With r2SCAN, we obtain for C at the coincidence interface of Cu(111) with Mo(110) (substituting for Cu on the interface plane, one solute atom per 1.11 nm², matched at 10:8 surface cells, rotated by 5.3°, Mo strained by 0.3% and -1.7%) (remark: not checked against measurements; an idealized interface, with no sites tried inside the Mo; the solute relaxes over 1 Å off that site) an E_seg relative to an interstitial site in bulk Cu (negative if bound) of -1.10 eV.